DFT results

monoclinic zirconium(IV) oxide, Sc(Zr)–Cl(O) complex, charge +1, spin 1/2, on the O site with 3 Zr at a mean 2.09 Å, about C1 symmetry, nucleus: Zr with 7 O at 2.06 to 2.26 Å, 2.26 Å from the atom with the most spin / HSE06 (remark: this charge is never the stable one) / quadrupole interaction constant eQV_zz/h for zirconium-91: -28.1 MHz / quadrupole asymmetry parameter: 0.44 / Voronoi spin population of the atom: -0.007 electrons / s-orbital spin population in the atom's PAW sphere: -0.002 electrons / local p-channel spin population (PAW-sphere projection): -0.001 electrons / integrated d spin density inside the atomic PAW sphere: -0.006 electrons